When Ba2WAuO6 (#12) is calculated with PBEsol, the formation energy per atom is -2.17 eV atom⁻¹.
We ran LAK on Sc2Ti6AsP3 (#38) and found that its density of states within about 0.4 eV of the Fermi energy is 0.706 states/eV per atom.
We ran SOGGA11 on Ca2LaYGa4Si4 (#12) (remark: doubtful: it includes the strain energy of another functional's geometry) and found that its formation energy per atom is -0.61 eV atom⁻¹.
When C7H5F2NO (#4) (at a pressure of 2 GPa) is calculated with HSE06+BSE, the E_b^exc of the direct-exciton ground state is 2.003 eV, the energy of the first bright exciton is 3.859 eV and the n(589 nm) with excitonic effects is 1.915.
When Nb3Mo7 (#12) is calculated with PET-MAD-S 1.6 (machine-learned potential), the formation energy per atom is -0.07 eV atom⁻¹.
We ran LDA on URu4B (#191) and found that its density of states within about 0.4 eV of the Fermi energy is 1.491 states/eV per atom, its spin polarization near the Fermi level is 8.71 % and its largest on-site spin moment is 1.140 μB.
When SrPd2SnP (#107) (biaxially strained by -1.2% in the (001) plane) is calculated with PBEsol, the density of states within about 0.2 eV of the Fermi energy is 0.475 states/eV per atom, the strain energy E_s is 2.261 meV atom⁻¹ and the avg. in-plane stress (+ = tension) is -1.332 GPa.
We ran r²SCAN on Ba2C3 (#58) and found that its m_h* (harmonic average over directions) is 0.993 m_0.
We ran PBEsol+SOC on MnFeGe (#59) and found that its density of states within about 0.2 eV of the Fermi energy is 0.594 states/eV per atom, its largest on-site spin moment is 2.716 μB and its maximum on-site orbital magnetic moment (absolute value) is 0.059 μB.
When C3H10Cl2N2O4 (#2) is calculated with LDA (remark: doubtful: it includes the strain energy of another functional's geometry), the formation energy per atom is -0.38 eV atom⁻¹.
We ran PBEsol on CuNiO2 (R-3m) and found that its net spin moment is 0.24 μB/atom.
We ran SCAN on PbZnSSe (P63mc) and found that its electron effective mass m* is 0.97 m_0.